Calculated properties

Q: What does HSE06@PBE give for the ZnSiN$_2$ (11$\bar{2}$0) surface (R$\bar{3}$m, no. 166) (8.5 Å thick)?
A: The computed direct band gap is 2.577 eV.

Q: What does GGA-PBEsol give for a (110) film of Ta (about 14 Å thick, with Fe for the outermost Ta)?
A: The near-Fermi-level density of states (DOS, window half-width ≈ 0.2 eV) is 1.258 states/eV per atom, the DOS spin polarization near E$_F$ is -23.87 % and the maximum spin magnetic moment on a single atom is 2.240 μ_B.

Task: estimate the GGA-PBEsol result for a neutral Ga vacancy (site 1 of 2) in InGa5Al2N8 (I-4m2) (32-atom cell, from the pure elements).
Answer: E$_{form}$ 7.5 eV

Task: estimate the GGA-PBEsol result for Ta5NbN6 (P-62m).
Answer: E$_f$ -1.4 eV/atom

Q: What does PBE0@PBE give for ordered Ga$_{0.5}$Al$_{0.5}$N (P3m1, no. 156)?
A: The computed largest spacing between adjacent energy levels near the Fermi level is 4.658 eV and the computed energy gap between occupied and unoccupied states is 4.658 eV.

Task: estimate the GGA-PBEsol result for the (11-20) surface of MgZnO2 (R3m) (6.5 Å film).
Answer: specific surface energy 1.2 J m⁻²

Task: estimate the GGA-PBE result for Ta substituting for Zr in ZrCuSiAs (P4/nmm) (1 in 8).
Answer: a-axis lattice constant 3.657 angstrom, length of lattice vector c 9.696 angstrom, average bond length at the dopant site (8 nearest neighbors) 2.733 angstrom and relative change in volume per atom -0.805 %

Q: What does PBEsol+D3 give for the RbAuBr$_3$ (0 1 0) surface (C2/m, no. 12) (7.5 Å thick) (remark: doubtful: it includes the strain energy of another functional's geometry)?
A: The specific surface energy is 0.3 J m⁻².

Task: estimate the r²SCAN result for the Nb$_2$CN (1 0 0) surface (Imm2, no. 44) (4.5 Å thick).
Answer: near-Fermi-level density of states (DOS, window half-width ≈ 0.2 eV) 0.684 states/eV per atom

Q: What does RPBE give for Ti$_5$Si$_3$ (P6$_3$/mcm, no. 193)?
A: The near-Fermi-level density of states (DOS, window half-width ≈ 0.4 eV) is 0.681 states/eV per atom.

Task: estimate the PBE+D3(BJ) result for a 2D form of beta-GaSe (P6$_3$/mmc, no. 194) (number of layers: 1).
Answer: energy of cleavage 0.3 J m⁻²

Q: What does DFT-LDA give for θ-Al$_2$Cu?
A: The near-Fermi-level density of states (DOS, window half-width ≈ 0.2 eV) is 0.346 states/eV per atom.